We ran r2SCAN+U+rVV10 on KCuMoCl6 (C2/c, no. 15) and found that its avg. Bader vol. (K) is 21.6 Å^3, its avg. Bader vol. (Cu) is 10.6 Å^3, its avg. Bader vol. (Mo) is 14.0 Å^3 and its avg. Bader vol. (Cl) is 30.2 Å^3. We ran r2SCAN+rVV10 on Na3LaPu2Te6 (C2/m, no. 12) and found that its avg. Bader vol. (Na) is 10.2 Å^3, its avg. Bader vol. (La) is 23.4 Å^3, its avg. Bader vol. (Pu) is 23.4 Å^3 and its avg. Bader vol. (Te) is 49.2 Å^3. We ran r2SCAN+rVV10 on K2Na2SeS (P4mm) and found that its avg. Bader vol. (K) is 23.5 Å^3, its avg. Bader vol. (Na) is 9.8 Å^3, its avg. Bader vol. (Se) is 49.0 Å^3 and its avg. Bader vol. (S) is 45.1 Å^3. We ran r2SCAN+rVV10 on OsOBrCl (Imm2, no. 44) and found that its avg. Bader vol. (Os) is 13.9 Å^3, its avg. Bader vol. (O) is 12.4 Å^3, its avg. Bader vol. (Br) is 27.5 Å^3 and its avg. Bader vol. (Cl) is 24.1 Å^3. When La4Co4Ga (C2/m, no. 12) is calculated with r2SCAN, the avg. Bader vol. (La) is 24.9 Å^3, the avg. Bader vol. (Co) is 19.6 Å^3 and the avg. Bader vol. (Ga) is 21.2 Å^3. When La4O4SeS2 (Amm2, no. 38) is calculated with r2SCAN, the avg. Bader vol. (La) is 19.8 Å^3, the avg. Bader vol. (O) is 14.5 Å^3, the avg. Bader vol. (Se) is 33.4 Å^3 and the avg. Bader vol. (S) is 27.5 Å^3. We ran r2SCAN on Nb2Ga3Al4 (C2/m) and found that its avg. Bader vol. (Nb) is 18.1 Å^3, its avg. Bader vol. (Ga) is 17.4 Å^3 and its avg. Bader vol. (Al) is 13.9 Å^3. We ran r2SCAN+U on Mo17O47 (P1, no. 1) and found that its avg. Bader vol. (Mo) is 9.2 Å^3 and its avg. Bader vol. (O) is 14.2 Å^3. When IF7 (Aea2, no. 41) is calculated with r2SCAN+rVV10, the avg. Bader vol. (I) is 7.4 Å^3 and the avg. Bader vol. (F) is 14.6 Å^3. When SrEuH2I2 (P4mm, no. 99) is calculated with r2SCAN+rVV10, the avg. Bader vol. (Sr) is 19.1 Å^3, the avg. Bader vol. (Eu) is 21.0 Å^3, the avg. Bader vol. (H) is 11.1 Å^3 and the avg. Bader vol. (I) is 44.7 Å^3. When Rb5Np2F12 (P-1, no. 2) is calculated with r2SCAN+U, the avg. Bader vol. (Rb) is 26.1 Å^3, the avg. Bader vol. (Np) is 16.6 Å^3 and the avg. Bader vol. (F) is 16.2 Å^3. When Fr2AgSbI6 (Fm-3m, no. 225) is calculated with r2SCAN+rVV10, the avg. Bader vol. (Fr) is 46.5 Å^3, the avg. Bader vol. (Ag) is 19.9 Å^3, the avg. Bader vol. (Sb) is 22.8 Å^3 and the avg. Bader vol. (I) is 48.2 Å^3. When Sr5Al2Si7 (C2/m) is calculated with r2SCAN, the avg. Bader vol. (Sr) is 20.4 Å^3, the avg. Bader vol. (Al) is 13.7 Å^3 and the avg. Bader vol. (Si) is 31.5 Å^3. We ran r2SCAN on Sr4PdGa (C2/c, no. 15) and found that its avg. Bader vol. (Sr) is 28.0 Å^3, its avg. Bader vol. (Pd) is 44.7 Å^3 and its avg. Bader vol. (Ga) is 63.5 Å^3. When Y2Pt2Al (C2/c, no. 15) is calculated with r2SCAN, the avg. Bader vol. (Y) is 15.7 Å^3, the avg. Bader vol. (Pt) is 29.5 Å^3 and the avg. Bader vol. (Al) is 13.4 Å^3. We ran r2SCAN on Zr2Mn12P7 (P-6, no. 174) and found that its avg. Bader vol. (Zr) is 13.5 Å^3, its avg. Bader vol. (Mn) is 10.8 Å^3 and its avg. Bader vol. (P) is 16.9 Å^3. When HfMnCo4 (F-43m, no. 216) is calculated with r2SCAN, the avg. Bader vol. (Hf) is 13.0 Å^3, the avg. Bader vol. (Mn) is 12.5 Å^3 and the avg. Bader vol. (Co) is 12.9 Å^3. We ran r2SCAN+U on V2O3F (C2, no. 5) and found that its avg. Bader vol. (V) is 7.5 Å^3, its avg. Bader vol. (O) is 12.1 Å^3 and its avg. Bader vol. (F) is 11.6 Å^3. We ran r2SCAN+rVV10 on Au2HfTe3 (P21/m, no. 11) and found that its avg. Bader vol. (Au) is 22.8 Å^3, its avg. Bader vol. (Hf) is 14.4 Å^3 and its avg. Bader vol. (Te) is 34.6 Å^3. When La2AuGa3 (Fmmm) is calculated with r2SCAN, the avg. Bader vol. (La) is 23.4 Å^3, the avg. Bader vol. (Au) is 28.5 Å^3 and the avg. Bader vol. (Ga) is 23.0 Å^3. When C7H9N3O4 (P-1, no. 2) is calculated with r2SCAN+rVV10, the avg. Bader vol. (C) is 8.8 Å^3, the avg. Bader vol. (H) is 4.0 Å^3, the avg. Bader vol. (O) is 16.1 Å^3 and the avg. Bader vol. (N) is 13.2 Å^3. We ran r2SCAN on Ge64O (P-43m) and found that its avg. Bader vol. (Ge) is 22.8 Å^3 and its avg. Bader vol. (O) is 11.6 Å^3. When YbSe2 (P4/nmm, no. 129) is calculated with r2SCAN, the avg. Bader vol. (Yb) is 15.1 Å^3 and the avg. Bader vol. (Se) is 26.5 Å^3. We ran r2SCAN on Na3Pa2NpN6 (C2/m, no. 12) and found that its avg. Bader vol. (Na) is 9.2 Å^3, its avg. Bader vol. (Pa) is 17.5 Å^3, its avg. Bader vol. (Np) is 16.8 Å^3 and its avg. Bader vol. (N) is 17.5 Å^3.